Simulation summary

[DFT (r2SCAN)] Al2CuIr2FeTi2 in P-4m2, neutral Ti vacancy, supercell of 32 atoms: density of states N(E) averaged over approximately E_F ± 0.4 eV = 0.353 states/eV per atom